Calculated properties

DFT (LDA) run on Sn2ZrS3Te3 [P3m1], under uniaxial strain of +0.8% in the [11-20] direction finished: density of states within about 0.2 eV of the Fermi level = 0.260 states/eV per atom